When BiEu2NaO6 (space group R3) is calculated with r2SCAN+rVV10, the net magnetic moment is 1.20 μB/atom.
We ran r2SCAN on Li2ReAl (space group P4/nmm) and found that its calculated band gap is 0.00 eV.